DFT results

With PBEsol, we obtain for Ni2GaAs (Pmc2_1) a lattice constant a of 3.520 Å, a lattice constant b of 5.680 Å, a lattice constant c of 5.292 Å, a density of 8.224 g/cm³, a mean distance to the nearest neighbour of 2.332 Å and a shortest distance from Ga to its first shell of neighbours of 2.365 Å. Calculations on β-Bi2Pd with LDA (remark: doubtful: it includes the strain energy of another functional's geometry) yield an energy relative to the C2/m structure of 43.44 meV/atom. With PBEsol, we obtain for HgSO4 (F-43m) (external pressure of 4 GPa) a hole mass (harmonic mean over directions) of 4.916 m_e. Calculations on Sc2AgCu (P4mm) with LDA (remark: without LO-TO splitting) yield a highest zone-center phonon frequency of 237 cm-1. With LDA, we obtain for Si9C (Imm2) (+4.5% shear strain between [001] and [010]) a density of states within about 0.2 eV of the Fermi level of 0.043 states/eV per atom. Calculations on Ba3WS6 (Fm-3m) with PET-MAD-S 1.6 (machine-learned potential) yield a formation energy of -1.54 eV/atom. With PET-OMAD-S (machine-learned potential), we obtain for TiSi (Cmmm) (+2.4% equibiaxial strain in (100)) a lowest optical phonon at the zone centre (negative if imaginary) of 142.1 cm⁻¹. With PBEsol, we obtain for a two-dimensional crystal of W2SSe3 a calculated band gap of 1.69 eV.